hexagonal barium disilicide (BaSi2) (space group P6/mmm, no. 191), (11-20)-oriented surface, 12.3 Å thick film | LDA (remark: doubtful: it includes the strain energy of another functional's geometry) | surface energy: 0.6 J/m^2
orthorhombic InAg2Sb (space group Pmm2, no. 25) | r2SCAN | E_f: 0.1 eV atom⁻¹